crystal; space group; case; theory; remark; result
AlB3N4; Imm2; pressurized to 4.5 GPa; HSE06@PBE; -; calculated bandgap 3.51 eV
Hg2Zn5S6Te; R3m; (0001) biaxial strain, ε = +1%; r2SCAN+D3(BJ); -; "strain energy 1.408 meV/atom; average in-plane normal stress (+ tensile, − compressive) 1.136 GPa"
NbReSe2Te2; P-6m2; pressurized to 3 GPa; LDA; -; DOS near E_F (about ±0.2 eV) 0.917 states/eV per atom
Fe4Co2PtNi; Amm2; -2.4% [100] uniaxial strain; PET-OMat-S (machine-learned potential); doubtful: it relaxed to a cell whose proportions differ from the given one's by over 8%; "strain energy -1.163 meV/atom; uniaxial tensile stress (negative in compression) 0.555 GPa"
SrFe2Ta2O9; Cmc2_1; -; PBE+U; -; heat of formation -2.80 eV per atom
HfZr2S6; -; 2D sheet, ΔL/L_0 = +3% along the in-plane direction orthogonal to a shortest lattice vector, other dimensions clamped; HSE06@PBE; -; calculated bandgap 2.19 eV
CsRbPb2F6; P4/mmm; -; PBE+D3(BJ); -; hole effective mass m_h* harmonically averaged over directions 0.361 mₑ
Ti3Cr9Si4; Pm; -; PBE; -; "cell parameter a 4.621 Å; lattice parameter b 4.635 Å; unit cell dimension c 9.218 Å; conventional unit cell angle β 90.00 °"
marcasite-type ruthenium diarsenide; -; -; PBEsol; -; bulk modulus K 170 GPa
AuN2; Fmmm; with the lattice vectors of AuO2; r2SCAN+rVV10; -; "average distance from each atom to its closest neighbor 1.978 Å; mean bond length between the N site and its 2 nearest neighbours 1.978 Å"
WMo2; Fmmm; -; PBE; -; "DOS near E_F (about ±0.2 eV) 0.549 states/eV per atom; mean magnitude of the group velocity on the Fermi surface 7.535 10⁵ m/s"
Mg6LuSc; P-6m2; +3.6% shear strain between [11-20] and [0001]; PBEsol; -; "DOS near E_F (about ±0.2 eV) 0.864 states/eV per atom; strain energy 1.622 meV/atom; shear stress 0.667 GPa"